## aqueous cleavage of the Si-O bond of Si(OH)3-OB(OH)3⁻ (a cluster model of borosilicate glass) by H3PO4 with H3O⁺, 3 extra explicit H2O, [preassociated etchant] = 1 M, associative mechanism
PBE0-D3(BJ)/SMD//B3LYP-D4 results
remark: this method missed its lab check
maximum Gibbs energy rise from the reactants or any minimum to a later transition state at 25 °C: 61.7 kJ mol⁻¹
log10 k (Eyring, per bond, k in s⁻¹, 25 °C, 1 M preassociated etchant): 2.0

## HF₂⁻-induced splitting of SiF₃-N(CH₃)₂ (SiCN model cluster) at its Si–N bond under aqueous conditions, plus 3 explicit H2O, etchant conc. 1 M, proceeding associatively
LC-ωPBE-D3(BJ)/SMD//B3LYP-D4 results
remark: this method missed its lab check; ωB97M-V's Si-N barriers are far below those from measured etch rates
maximum Gibbs energy rise from the reactants or any minimum to a later transition state at 25 °C: 63.5 kJ mol⁻¹
log10 of the per-bond transition state theory rate in s⁻¹ at 25 °C in 1 M etchant: 1.7

## O-O-bond-conserving cleavage of the Si-N bond of Si(NHSiH₃)(NH₂)₂-NHSiH₃ by anionic HO₂⁻ in water (cluster model of silicon nitride), plus 3 explicit H2O, etchant conc. 1 M, proceeding associatively
LC-ωPBE-D3(BJ)/SMD//B3LYP-D4 results
remark: this method missed its lab check; ωB97M-V's Si-N barriers are far below those from measured etch rates
maximum Gibbs energy rise from the reactants or any minimum to a later transition state at 25 °C: 56.9 kJ mol⁻¹
log10 of the per-bond transition state theory rate in s⁻¹ at 25 °C in 1 M etchant: 2.8

## the aqueous oxidation of the Si-H bond of Si(OH)3-H by H2O2 with HF, 3 further explicit waters, etchant at 1 mol/L, its parts already together, an alternative to the lowest path found, multistep oxidation
DLPNO-CCSD(T)/CBS//B3LYP-D4 plus ωB97M-V/SMD solvation results
remark: this method missed its lab check; a structure keeps a stray imaginary mode
maximum Gibbs energy rise from the reactants or any minimum to a later transition state at 25 °C: 115.3 kJ mol⁻¹

## Si(SiH₃)₃–Br + HF reaction in water (Si–Br cleavage, cluster model of Si following a halogen etch), plus 4 explicit H2O, etchant conc. 1 M, proceeding associatively
PBE0-D3(BJ)/SMD//B3LYP-D4 results
remark: this method missed its lab check; rough, as its top isn't a saddle
maximum Gibbs energy rise from the reactants or any minimum to a later transition state at 25 °C: 35.5 kJ mol⁻¹
log10 of the per-bond transition state theory rate in s⁻¹ at 25 °C in 1 M etchant: 6.6

## aqueous cleavage of the Ge-O bond of Ge(GeH3)(OH)2-OGeH3 (a cluster model of germanium's native oxide) by H2O2 (keeping its O-O bond), 3 added explicit waters, c(etchant) = 1 mol/L, associative path instead of the lowest path located
ωB97M-V/C-PCM//B3LYP-D4 results
remark: this method missed its lab check
maximum Gibbs energy rise from the reactants or any minimum to a later transition state at 25 °C: 88.8 kJ mol⁻¹

## Si-N cleavage reaction in the SiN_x wet etch by aqueous H₃PO₄ (model cluster Si(OH)₃-NHSi(NH₂)₃), 3 added explicit waters, c(etchant) = 1 mol/L, associative path instead of the lowest path located
ωB97M-V/SMD//B3LYP-D4 results
remark: this method missed its lab check; ωB97M-V's Si-N barriers are far below those from measured etch rates
maximum Gibbs energy rise from the reactants or any minimum to a later transition state at 25 °C: 55.4 kJ mol⁻¹

## F⁻-induced scission of the Sc–O bond of Sc(OH)₂(H₂O)-OSi(OH)₃ (a model cluster for Sc silicate) in water, with 3 extra explicit water molecules and 1 M etchant, route where the new group first attaches to the metal
LC-ωPBE-D3(BJ)/SMD//B3LYP-D4 results
remark: this method missed its lab check; the metal has fewer neighbors than in many solids, so may react far more easily than its film; the metal may hold too few waters; ωB97M-V's barriers on metals are below measured ones; forms with a further bridge, which can be much lower, were left out
maximum Gibbs energy rise from the reactants or any minimum to a later transition state at 25 °C: 42.5 kJ mol⁻¹
log10 of the per-bond transition state theory rate in s⁻¹ at 25 °C in 1 M etchant: 5.3